Simulation summary

Within transition-state theory on rev-vdW-DF2//r2SCAN+rVV10, the reaction HfCl4 → HfCl3* + Cl* at a full inhibitor layer of acetic acid (bound by AcOH → C2H3O2* + ½ H2; 7.6 per nm²) on bare Ru(0001) surface (1.57 nm² periodic slab, gas held at 10 Pa) (remark: not checked against measurements; the inhibitors move aside, over an unknown barrier; the product can fall back, so it assumes a further step that takes 1 s; with estimated vibrations) is found to have a common logarithm of the net per-site reaction rate in s⁻¹ at 150 °C, competition from other reactions ignored of -27.5, a common logarithm of the net per-site reaction rate in s⁻¹ at 250 °C, competition from other reactions ignored of -24.8 and a common logarithm of the net per-site reaction rate in s⁻¹ at 350 °C, competition from other reactions ignored of -22.9.